Computed values

amorphous InGaZnO4, O atom (bonded to 1 In, 1 Ga and 2 Zn; 3.12 Å from the defect) at interstitial H (charge -1; as a hydroxyl; nearest metals Zn at 2.4 Å, Zn at 2.4 Å, Zn at 2.4 Å, Zn at 2.9 Å and Zn at 3.0 Å) by HSE06 on r²SCAN geometries (remark: such values missed their lab check; a learned potential made the glass; metals trap two of the electrons, and in HSE06 such forms are almost never as stable as charge +1; includes a lasting rearrangement of the glass) -> ¹⁷O QCC (C_Q) -3.88 MHz